DFT results

r2SCAN+rVV10 shifted to the HSE06 gap gives AlInSb2 in R3m, No. 160 an ordinary refractive index at 589 nm of 4.32 and a refractive index for 589 nm light polarised parallel to the c-axis of 4.38.
r2SCAN+rVV10 shifted to the HSE06 gap predicts that C28H16Br4N4 in P-1, No. 2 has a refractive index at 589 nm in a direction 18° from the b axis of 1.75, a RI at 589 nm (34° from the c axis) of 2.29 and a refractive index at 589 nm for light polarized at 43° to a of 2.58.
r2SCAN+rVV10 shifted to the HSE06 gap predicts that Ca2SrI6 in C2/m, No. 12 has a RI at 589 nm (38° from the c axis) of 1.94, an index of refraction for b-polarized light (589 nm) of 1.96 and a refractive index at 589 nm for light polarized at 48° to a of 1.96.
r2SCAN+rVV10 shifted to the HSE06 gap predicts that C14H12Ag2N8S2 in Aea2, No. 41 has a refractive index at 589 nm for light polarized along a of 2.38, an index of refraction for b-polarized light (589 nm) of 1.94 and a refractive index for 589 nm light polarised parallel to the c-axis of 1.69.
r2SCAN shifted to the HSE06 gap + spin-orbit coupling gives Bi2Ba5OSe in P4/mmm, No. 123 an ordinary refractive index at 589 nm of 2.95 and a refractive index for 589 nm light polarised parallel to the c-axis of 3.09.
r2SCAN+rVV10 shifted to the HSE06 gap predicts that ScZnRbSe3 in Cmcm, No. 63 has a refractive index at 589 nm for light polarized along a of 2.68, an index of refraction for b-polarized light (589 nm) of 2.41 and a refractive index for 589 nm light polarised parallel to the c-axis of 2.65.
r2SCAN+U shifted to the HSE06 gap gives Mn2MgPbF8 in Cmmm, No. 65 a refractive index at 589 nm for light polarized along a of 1.57, an index of refraction for b-polarized light (589 nm) of 1.58 and a refractive index for 589 nm light polarised parallel to the c-axis of 1.60.
r2SCAN+rVV10 shifted to the HSE06 gap predicts that Al2CdI8 in C2/m, No. 12 has an index of refraction for b-polarized light (589 nm) of 2.08, a refractive index at 589 nm for light polarized at 19° to a of 2.14 and a RI at 589 nm (17° from the c axis) of 2.16.
r2SCAN+rVV10 shifted to the HSE06 gap gives SnCuNd3Se7 in P6_3, No. 173 an ordinary refractive index at 589 nm of 3.19 and a refractive index for 589 nm light polarised parallel to the c-axis of 3.10.
r2SCAN shifted to the HSE06 gap gives RbGeH3 in P21/m a RI at 589 nm (38° from the c axis) of 1.94, an index of refraction for b-polarized light (589 nm) of 1.96 and a refractive index at 589 nm for light polarized at 18° to a of 1.98.
r2SCAN shifted to the HSE06 gap predicts that LaGeO3Cl in C2/m, No. 12 has a refractive index at 589 nm nearly normal to the bc plane of 1.88, a RI at 589 nm (4° from the c axis) of 1.90 and an index of refraction for b-polarized light (589 nm) of 1.92.
r2SCAN+U shifted to the HSE06 gap predicts that MnP2O7 in P2_1, No. 4 has a RI at 589 nm (42° from the c axis) of 1.91, an index of refraction for b-polarized light (589 nm) of 2.01 and a refractive index at 589 nm for light polarized at 26° to a of 2.06.
r2SCAN shifted to the HSE06 gap predicts that Cu4GeP10 in R3m, No. 160 has an ordinary refractive index at 589 nm of 4.28 and a refractive index for 589 nm light polarised parallel to the c-axis of 4.51.
r2SCAN shifted to the HSE06 gap gives Cs3NiH5 in P4/mbm an ordinary refractive index at 589 nm of 1.83 and a refractive index for 589 nm light polarised parallel to the c-axis of 1.82.
r2SCAN shifted to the HSE06 gap predicts that Ca2TaN3 in Cmc21 has a refractive index at 589 nm for light polarized along a of 2.56, an index of refraction for b-polarized light (589 nm) of 2.56 and a refractive index for 589 nm light polarised parallel to the c-axis of 2.80.
r2SCAN shifted to the HSE06 gap gives Gd3InS6 in Pnnm a refractive index at 589 nm for light polarized along a of 2.89, an index of refraction for b-polarized light (589 nm) of 3.05 and a refractive index for 589 nm light polarised parallel to the c-axis of 2.93.
r2SCAN+rVV10 shifted to the HSE06 gap gives Ba3BiO3Cl3 in Pnma a refractive index at 589 nm for light polarized along a of 1.89, an index of refraction for b-polarized light (589 nm) of 1.89 and a refractive index for 589 nm light polarised parallel to the c-axis of 1.86.
r2SCAN+rVV10 shifted to the HSE06 gap gives C4H6CdN8S2 in P21/c a RI at 589 nm (23° from the c axis) of 1.84, an index of refraction for b-polarized light (589 nm) of 1.94 and a refractive index at 589 nm for light polarized at 20° to a of 2.04.
r2SCAN+rVV10 shifted to the HSE06 gap gives C6H12PN3 in R3m, No. 160 an ordinary refractive index at 589 nm of 1.76 and a refractive index for 589 nm light polarised parallel to the c-axis of 1.80.
r2SCAN+U shifted to the HSE06 gap gives ZnAl2VO6 in C2/c a refractive index at 589 nm approximately along c* of 1.85, an index of refraction for b-polarized light (589 nm) of 1.89 and a refractive index at 589 nm for light polarized at 8° to a of 2.04.
r2SCAN+rVV10 shifted to the HSE06 gap predicts that NpOCl4 in I4/m, No. 87 has an ordinary refractive index at 589 nm of 2.46 and a refractive index for 589 nm light polarised parallel to the c-axis of 2.19.
r2SCAN+rVV10 shifted to the HSE06 gap gives Th2CeSr3As6 in C2/m, No. 12 a refractive index at 589 nm for light polarized at 4° to a of 3.18, an index of refraction for b-polarized light (589 nm) of 3.19 and a refractive index at 589 nm approximately along c* of 3.06.
r2SCAN+U shifted to the HSE06 gap gives La2CoMnO6 in P21/c a refractive index at 589 nm approximately along c* of 2.60, an index of refraction for b-polarized light (589 nm) of 2.62 and a refractive index at 589 nm for light polarized at 5° to a of 2.63.
r2SCAN+rVV10 shifted to the HSE06 gap gives RaP3 in C2/m, No. 12 an index of refraction for 589 nm light polarized perpendicular to the bc-plane of 3.26, an index of refraction for b-polarized light (589 nm) of 3.54 and a refractive index for 589 nm light polarised parallel to the c-axis of 3.73.